First-principles data

bare Ru(0001), reaction ethanedithiol → C2H5S2* + H* (by S-H scission; ethanedithiol = 1,2-ethanedithiol), 1.01 nm² cell, gas at 10 Pa by transition-state theory on r²SCAN+rVV10 (remark: this method missed its lab check on sticking probabilities; an upper limit; no saddle was found) → log10 γ (γ = reaction probability per collision) at 250 °C 0.0